1. methylated amorphous SiO2 (a model of SiOCH), with 2.8 Si-CH3 and 1.4 OH per nm², (ethylcyclopentadienyl)(pyrrolyl)ruthenium adsorbed on a full inhibitor layer of (dimethylamino)trimethylsilane (bound by SiMe3(NMe2) + H* → SiC3H9* + C2H7N; 0.7 per nm²), 1.45 nm² cell: transition-state theory on optB88-vdW//r2SCAN+rVV10 (remark: not checked against measurements; one patch of a glass that a learned potential made; the slab may have a lower form; with estimated vibrations) Arrhenius activation energy for molecular desorption (250 °C) 0.80 eV, log10 k_des (k_des in s⁻¹) for desorption of the intact molecule at 150 °C 8.4, log10 k_des (k_des in s⁻¹) for desorption of the intact molecule at 250 °C 10.2, log10 k_des (k_des in s⁻¹) for desorption of the intact molecule at 350 °C 11.5
2. unfunctionalized Cu₂O(111), ordered monolayer of the sulfonic acid C12H26O3S (R-SO3H → RSO3* + H*, R = dodecyl, H* on a surface anion), 3-molecule cell, 4.84 molecules/nm²: BEEF-vdW on rev-vdW-DF2 geometries (remark: not checked against measurements; a non-stoichiometric surface may be more stable; not every molecule is bonded to the surface; protons moved, so the layer isn't quite the equation's product; includes a rearrangement of the surface) ΔE_rxn per molecule (vs uncoated surface + gas, negative if favourable) -1.99 eV
3. w-AlN:Y with Y at 50% of cation sites, zero external stress, random alloy modelled by one Al₂₄Y₂₄N₄₈ SQS: GGA-PBEsol (remark: not checked against measurements) lattice constant a 3.512 Å, c-axis lattice parameter 5.112 Å
4. gas-phase dissociation SeH(OMe) → Se(OMe) + H: B2GP-PLYP-D3(BJ)//ωB97X-D3(BJ) (remark: not checked against measurements) BDE at 0 K 2.85 eV